Calculated properties

transition-state theory on ωB97M-V//r²SCAN+rVV10 run on methylated a-SiO2 (SiOCH model) with 2.8 Si-CH3 and 1.4 OH per nm², reaction O-H* + AlMe3 → O-AlMe2* + CH4 (AlMe3 = trimethylaluminium), at a gas pressure of 10 Pa, in a 1.45 nm² simulation cell (remark: r2SCAN+rVV10 missed its lab check on sticking probabilities; one patch of a glass that a learned potential made; the slab may have a lower form) finished: Arrhenius activation energy E_a with the adsorbed state as initial state, T = 250 °C = 0.44 eV, log10 k_fwd (k_fwd in s⁻¹, adsorbed reactant) at 250 °C = 8.5, log10(k_rev/s⁻¹) at 250 °C = -5.5, log10 of the reaction probability at 250 °C = -0.8